compound & space group & system & method & remark & result \\
\hline
the gas-phase ion-pair formation e⁻ + NbF5(AsH3) → NbF4(AsH3)⁺ + F⁻ + e⁻ & - & - & CCSD(T)//ωB97X-D3(BJ) & not checked against measurements & thermochemical reaction threshold ΔE(0 K) 9.36 eV \\
initially bare GaN(10-10) after substitution of 2.0 N per nm², each by 3 F & - & reaction N(surface) + 3 HF(g) → 3 F(surface) + NH3(g), 0.99 nm^2 surface supercell & HSE06//r2SCAN+rVV10 & not checked against measurements & coverage-averaged reaction energy, 0 → this coverage -3.60 eV; average reaction energy from 1.0 per nm² to this coverage -3.22 eV \\
e + Co(CF₃)(CO)₃ → CO + Co(CF₃)(CO)₂+ + 2e (dissociative ionization, gas phase) & - & - & r2SCAN-D4//ωB97X-D3(BJ) & not checked against measurements; a ground state's spin is unsure & thermochemical reaction threshold ΔE(0 K) 9.65 eV \\
β-Si₃N₄(0001) with 6.0 × 10¹⁴ NH₂/cm² and 6.0 × 10¹⁴ NH/cm² & - & etch step (*N)2SiF2 + HCl(g) + NH3(g) → (*N)SiClF2 + *NH + NH3(g) (HCl breaking the Si-N back bond, with NH3 as the proton's relay; once the site has reacted with 1 HF; the site also has a dative bond to *NH2), supercell cross-section 1.50 nm² & HSE06-D3(BJ)//r2SCAN+rVV10 & r2SCAN+rVV10 missed its lab check on barriers; a higher saddle may lie on the way; other bonds change too; the saddle covers only a later part of the step & forward barrier from the adsorbed state 2.83 eV; saddle-point energy relative to the separated-reactant asymptote 1.17 eV \\
gaseous Ni(OH)(iPr-amd) & - & name: (N,N'-diisopropylacetamidinato)(hydroxo)nickel & ωB97M-V//ωB97X-D3(BJ) & not checked against measurements & IP_vert 7.57 eV; adiabatic EA 0.96 eV; vertical electron detachment energy of the anion 1.25 eV \\
Ni adatom defect in free-standing monolayer WTe₂ (2H phase) & - & - & rev-vdW-DF2 & the same atoms are lower as another defect; not checked against measurements & uncharged-defect formation energy (μ_Ni from bulk fcc Ni) 1.90 eV \\
interstitial H in non-crystalline In-Si oxide of metal ratio In:Si = 14:1 & - & independent structural model 6 with 152 atoms & HSE06 (relaxed in HSE06) & a learned potential made the glass; the activation energy is too high, to judge by measurements on In-Ga-Zn oxides & long-range migration enthalpy Em from the ground-state site, q = +1 1.46 eV \\
wurtzite AlN & P63mc & Mg on Al's site next to a vacancy of N, charge +1, spin 1/2, about Cs symmetry & r2SCAN on HSE06 geometries & - & net spin magnetization summed over all Al sites 0.56 electrons; net spin magnetization summed over all Mg sites 0.14 electrons; net spin magnetization summed over all N sites 0.29 electrons \\
the reaction Si2H6* → 2 SiH3* on Ru(10-15) precovered with 2.4 Me-amd per nm² & - & 1.69 nm² cell, Me-amd: N,N'-dimethylacetamidinate & r2SCAN+rVV10//rev-vdW-DF2 & not checked against measurements; an adsorbate has partly split; an adsorbed state may be short-lived; it may split as it lands & reaction energy for separately adsorbed reactants and products -0.59 eV \\
amorphous In-Ga-Zn-O (In:Ga:Zn = 1:1:2) & - & O atom (neighbours Ga at 1.86 Å (which has 4 O), Zn at 1.95 Å (4 O), Zn at 1.97 Å (4 O), Zn at 2.00 Å (4 O)), pristine, quenched model 7, 1 eV broadening, energies calibrated against the measured ZnO peak & r2SCAN with half a core hole & such values missed their lab check; a learned potential made the glass & O K-edge onset energy (σ = 0.25 Mb) 533.07 eV; center of mass of the O K-edge XAS spectrum between 528 and 548 eV 539.61 eV; position of the 1st of 3 absorption peaks at the O K edge 535.9 eV; O K-edge photoabsorption peak location (no. 2 of 3) 538.1 eV; O K-edge photoabsorption peak location (no. 3 of 3) 543.9 eV \\
individual Au adatom at the Os(0001) B-step with triangular microfacets & - & - & transition-state theory on r2SCAN+rVV10 & this method missed its lab check on barriers & per-path rate constant for interlayer hopping down the step at 25 °C 4.8e+06 s⁻¹; per-path rate constant for interlayer hopping down the step at 100 °C 5.6e+07 s⁻¹; per-path rate constant for interlayer hopping down the step at 250 °C 9.3e+08 s⁻¹; per-path rate constant for interlayer hopping down the step at 400 °C 4.4e+09 s⁻¹ \\
HfO₂-on-SiO₂ double layer on Si(110) & - & Si dangling bond (backed by three Si, a centre of the Pb family) near the interface, 0.6 Å into the Si from interface 4, the lower (110) face of Si against SiO2, total charge 0, reaction: Si• + H2 → Si-H + H & DFT-r2SCAN & one path at one site in one model; the released atom ends up bonded, not free; the same calculation in HSE06 missed its lab check & forward activation energy 0.88 eV; reverse barrier 0.83 eV; reaction energy (negative = exothermic) 0.05 eV \\
bare Co(0001) & - & O atom (bonded to 3 Co of the surface) of the adsorbed product of the step OMe* → O* + CH3* (earlier: OMe is adsorbed alone), coverage 1.19 per nm² & PBEsol ΔSCF on r2SCAN+rVV10 geometries & the product may have lower forms & O 1s BE (vs. EF, one-point calibration to experiment) 529.66 eV \\
SiH₄* → SiH₃* + H* on the Si-terminated tetragonal MoSi₂(112) surface with 4.0 PF₃/nm² preadsorbed & - & cell cross-section 1.24 nm^2 & harmonic transition-state theory on r2SCAN+rVV10//rev-vdW-DF2 & the same calculation in rev-vdW-DF2 missed its lab check on clean surfaces' barriers; the surface itself rearranges; the layer rearranges into a lower form than its reference; an adsorbed state may be short-lived; the layer has a lower arrangement that the search missed; counts from the reactant's rearranged layer; the top may be too high, as its layer is in a higher form than the reactant's; the search may have missed a lower arrangement of the layer & log10 k_fwd (s⁻¹) at 200 °C 4.3; log10 k_fwd (s⁻¹) at 300 °C 5.6; log10 k_fwd (s⁻¹) at 400 °C 6.5 \\
bare Ta(110) substrate & - & ordered monolayer of the phosphonic acid C12H11O3P (R-PO(OH)2 → RPO3H* + ½ H2, R = biphenyl-4-yl) & r2SCAN+rVV10 on rev-vdW-DF2 geometries & this kind of calculation missed its lab check; at one density or more, a proton has passed between the heads, so the equation gives their average form & most favourable monolayer density in terms of energy per molecule (of 3.72, 4.35 and 5.21) 3.72 molecules/nm² \\
amorphous phase of As₂Se₃ & - & reaction As-Se + H2 → As-H + H-Se of one molecule with one As-Se bond, site selected as typical, As–Se distance 2.45 Å, first shell of 3 Se for the attacked As and 2 As for the leaving Se, As–Se–As = 85° & rev-vdW-DF2 on r2SCAN+rVV10 geometries & barely checked against measurements; a learned potential made the glass; probably about 0.2 eV too low, to judge by coupled cluster on molecules & energy of the activated complex relative to the free gas and the bare glass 1.31 eV; activation energy relative to the molecule's lowest-energy state next to the bond 0.78 eV \\